Simulation summary

r2SCAN+rVV10 run on Ti5AgSn3 (P63/mcm) finished: cell volume per atom = 18.3 Å³/atom
r2SCAN+rVV10 run on gold(III) phosphate (AuPO4) (C2/c) finished: cell volume per atom = 13.5 Å³/atom
r2SCAN run on Y2Pd4P3 (I-4m2) finished: cell volume per atom = 17.6 Å³/atom
HSE06 run on potassium calcium iodide (KCaI3) (Cmcm) finished: cell volume per atom = 41.4 Å³/atom